Computed values

| crystal | space group | case | functional | remark | result |
|---|---|---|---|---|---|
| Sc₆IrO₁₂ | R3̄ | neutral Ir self-interstitial, 38-site supercell | r2SCAN meta-GGA | - | net spin moment of the cell 1 μB; largest spin moment on one atom 0.566 μB |
| Y₃RhPd₂InSn₂(010) | Amm2 | film thickness 6.6 Å | GGA-PBEsol | - | work function 3.50 eV |
| YIn₆ | P4/nbm | - | GGA-PBEsol | - | volume 25.6 Å³ per atom |
| ordered MoSe₁.₂₅Te₀.₇₅ | P1 | I at the Te position (site 1 of 3), site fraction 1/6 | rVV10 | doubtful: it relaxed to a cell whose proportions differ from the given one's by over 8% | theoretical widest gap near the Fermi level 0.435 eV; theoretical gap between filled and empty levels 0.000 eV |
| BaZnIn3 | I4mm | (100) surface, 4.7 Å film | PBEsol+D3(BJ) | - | work function 3.61 eV |
| CaMnIrGe₂ | I4̄m2 | - | HSE06 hybrid DFT | doubtful | formation energy -0.56 eV per atom |
| V₇Ir | I4/mmm | Mn at the vanadium position (site 2 of 3), site fraction 1/28 | HSE06 hybrid DFT | - | density of states within about 0.4 eV of the Fermi level 0.675 states/eV per atom |
| BiSb₃Te₆ | - | film, in (010) orientation,, around 8 Å in thickness, indices relative to the ordered structure's axes | GGA-PBEsol | - | ionization energy 4.86 eV |
| MnFeGe | Pmmn | - | HSE12s | - | magnetic moment 2.28 μB per atom |
| Hf3VCN3 | Amm2 | neutral V-on-Hf antisite (next to 1 C and 5 N), 32-atom cell | GGA-PBEsol | - | density of states within about 0.4 eV of the Fermi level 0.376 states/eV per atom; spin polarisation near the Fermi level 1.85 %; net spin moment of the cell 1.309 μB; largest spin moment on one atom 0.493 μB |
| Ag₅Cu₄ | C2/m | Mg at the Ag position (site 2 of 3), site fraction 1/20 | r2SCAN meta-GGA | - | density of states within about 0.4 eV of the Fermi level 0.284 states/eV per atom |
| PdGeSe₃ | C2/m | - | HSE06 hybrid DFT | - | theoretical widest gap near the Fermi level 1.633 eV; theoretical gap between filled and empty levels 1.633 eV |
| SrAuAs | P6̄m2 | - | SOGGA | - | density of states within about 0.4 eV of the Fermi level 0.180 states/eV per atom |
| Nb₃WMo₆ | P2₁/m | - | r2SCAN+SOC | doubtful: it includes the strain energy of another functional's geometry | formation energy -0.10 eV per atom |
| TiVGe(100) | Pnma | film thickness 6.6 Å | GGA-PBEsol | doubtful: the cells may be in different spin or electronic states, so their differences needn't come from the stated change | density of states within about 0.2 eV of the Fermi level 0.953 states/eV per atom |
| Co₂Pd | P6̄2m | - | r2SCAN meta-GGA | - | density of states within about 0.4 eV of the Fermi level 0.793 states/eV per atom; spin polarisation near the Fermi level -66.38 %; largest spin moment on one atom 2.032 μB |
| Cd₄Zn₃S₅Te₂ | R3m | neutral S monovacancy (site 1 of 5), 42-atom cell, μi = μi(pure element) | HSE06 hybrid DFT | doubtful: it includes the strain energy of another functional's geometry | formation energy 2.80 eV |
| Ti₄CoNi₃ | Amm2 | - | r2SCAN meta-GGA | - | mean distance from Ni to its 11 nearest neighbours 2.608 Å |
| ordered In₀.₂₅Ga₀.₇₅P₀.₇₅Sb₀.₂₅(112̄0) | P3m1 | film thickness 8.1 Å | mBEEF | - | electron affinity 3.88 eV |
| ordered Sr₀.₅Ca₀.₅Si₂(100) | I4̄m2 | film thickness 6.5 Å | r2SCAN+SOC | doubtful: it includes the strain energy of another functional's geometry | surface energy 0.88 J/m² |
| TaWIr₆ | P4/mmm | neutral Ir-on-Ta antisite, 32-atom cell, μi = μi(pure element) | r2SCAN meta-GGA | - | formation energy 3.33 eV |
| SnGe₂(001) | C2/m | d_slab = 8.2 Å, hydrogen termination | r2SCAN+rVV10 | - | electron affinity 3.75 eV |
| In₅GaAs₃Sb₃ | Pmm2 | Si at the In position (site 5 of 5), site fraction 1/10 | HSE06 hybrid DFT | doubtful: it includes the strain energy of another functional's geometry | substitution energy 1.41 eV |
| In₄Ga₃BP₈ | P2 | - | r2SCAN+SOC | - | theoretical widest gap near the Fermi level 1.095 eV; theoretical gap between filled and empty levels 1.095 eV |